Calculated properties

Formula  Space group  Theory  Nearest neighbours (W–W) [Å]  Nearest neighbours (Ti–W) [Å]
orthorhombic TiW₅  Cmmm, #65  DFT (r2SCAN)  2.73  2.74